Simulation summary

Antimony replacing magnesium (site 1 of 2) in MgO7S2 in P-1, triclinic (25% Sb doping) was studied in N12-SX, where its computed max. energy gap near EF equals 2.887 eV, its computed energy separation between the highest filled and lowest empty states equals 2.219 eV, its total spin magnetic moment of the cell equals 1 μ_B and its highest spin magnetic moment among all atomic sites equals 0.675 μ_B. La substituting for Sc (14-fold site) in Sc3CAs in Cmcm (8.33% La) was studied in HSEsol, where its density of states N(E) averaged over approximately EF ± 0.4 eV equals 0.568 states/eV per atom. Sc substituting for Zr in ZrRhGa in P-62m (16.7% Sc) was studied in r2SCAN (remark: doubtful: the cell's symmetry or starting geometry may have kept it from a lower structure), where its cell length a equals 7.168 Å, its c lattice constant equals 3.414 Å, its ⟨dNN⟩ (dopant site, 13-fold coordination) equals 2.992 Å and its volume change per atom equals 0.093 %. Within r2SCAN, AlIrMgZr in F-43m, cubic is found to have an enthalpy of formation of -0.75 eV/atom.